Calculated properties

Formula & System & Theory & Remark & Vertical emission energy if radiative (hole capture at charge -5) [eV] \\
\hline
m-HfO2 & Re replacing Hf, spin-polarized, total moment 1 μB at charge state -4 and 0 μB at charge state -5 & r²SCAN & an unsure charge correction; the host also self-traps holes; such energies were too low in their lab check & 3.52 \\